Within ωB97X-D3(BJ), the vapor-phase exchange reaction [Ta(N(CH3)2)5] + Si2H6 → [TaH(N(CH3)2)4] + CH3N(CH3)SiH2SiH3 is found to have a Ta–N bond distance (reacting bond, first reactant) of 2.02 Å, a first-reactant Mayer bond order for the Ta–N bond that undergoes reaction of 1.10, a q_Hirshfeld(Ta) in the first reactant of 0.73 e, a Si–H bond length (reacting bond, second reactant) of 1.49 Å, a BO_Mayer(Si–H) of the reacting bond in reactant 2 of 0.95 and a net atomic charge of the reacting Si in reactant 2 by Hirshfeld partitioning of 0.2 e.